Computed values

## wurtzite AlN [P63mc], Li on Al's site next to Ti on Al's site, charge -2, spin 1/2, about Cs symmetry, nucleus: Al with 4 N at 1.83 to 1.90 Å, 2.95 Å from the atom with the most spin, mean of 2 alike
r2SCAN on HSE06 geometries results
remark: the isotropic part lacks core polarization
²⁷Al Fermi contact coupling A_iso: 14.0 MHz
²⁷Al anisotropic hyperfine constant b (A∥ = a + 2b): 0.52 MHz

## alpha-Al2O3 [R-3c], S on O's site, charge +1, spin 1/2, about C2 symmetry, nucleus: Al with 5 O at 1.77 to 2.06 Å and 1 S at 2.13 Å, 2.13 Å from the atom with the most spin, mean of 2 alike
HSE results
remark: this charge is never the stable one; the isotropic part lacks core polarization
²⁷Al Fermi contact coupling A_iso: -14.4 MHz
²⁷Al anisotropic hyperfine constant b (A∥ = a + 2b): 0.24 MHz